Simulation summary

tetragonal intermetallic V3Mn2Al [#123]; GGA-PBEsol; theoretical band gap 0.00 eV
TiMnTe4 [C2/m], -1.6% biaxial strain in the (100) plane; r2SCAN+rVV10; theoretical band gap 0.00 eV
trigonal Hg3Mg3Se2Te4 [#156]; GGA-PBEsol (remark: doubtful: the gap is so narrow that the bands may be crossed or inverted); theoretical band gap 0.02 eV
monoclinic Al2Se3S2 [#8], under uniaxial strain of +2% in the [010] direction, other dimensions fixed; MGGAC; theoretical band gap 2.60 eV
CdHg2Zn2S5 [R3m]; M06-HF; theoretical band gap 6.01 eV
tetragonal Ni8B3C [#89], (110) in-plane biaxial strain of +2.4%; HSE; theoretical band gap 0.00 eV
monoclinic AsS2 [#12], ε_[010] = -1%, uniaxial; PBEsol+D3; theoretical band gap 0.81 eV
monoclinic PdCaSe2O6 [#15]; HSE; theoretical band gap 3.26 eV